{"compound": "rhombohedral La3In3ZrTe8", "space_group": "R-3m", "method": "HSE06 hybrid DFT", "theoretical direct gap Eg,dir [eV]": 0.187}
{"compound": "rhombohedral Mg4ZnTe5", "space_group": "R3m", "method": "r2SCAN meta-GGA", "theoretical direct gap Eg,dir [eV]": 2.095}
{"compound": "orthorhombic La2TaNbO8", "space_group": "Pnc2", "system": "under 12 GPa", "method": "TPSS", "theoretical direct gap Eg,dir [eV]": 4.508}
{"compound": "monoclinic Ba2SrZr3O9", "space_group": "Pm", "system": "at the lattice parameters of Ba2SrTi3O9", "method": "SCAN", "theoretical direct gap Eg,dir [eV]": 4.108}
{"compound": "tetragonal SrCaTi2O6", "space_group": "I-42m", "system": "at the lattice parameters of SrCaHf2O6", "method": "r2SCAN meta-GGA", "theoretical direct gap Eg,dir [eV]": 2.179}
{"compound": "LiGaGeSe4", "space_group": "I-4", "method": "HSE06 hybrid DFT", "theoretical direct gap Eg,dir [eV]": 2.960, "hole conductivity effective mass (directional harmonic mean) [mₑ]": 0.574}
{"compound": "monoclinic C4H7BrINS2", "space_group": "Cc", "method": "DFT (PBEsol)", "theoretical direct gap Eg,dir [eV]": 2.403}
{"compound": "SrCaLa2Ag2Se6", "space_group": "Pm", "system": "on the lattice of SrCaLa2Ag2Te6", "method": "DFT (PBEsol)", "theoretical direct gap Eg,dir [eV]": 1.392}